r2SCAN+U predicts that MnTaNbO6 in P21212 has a hole mass (along a) of 7.8 m_e and a hole mass (along c) of 37 m_e.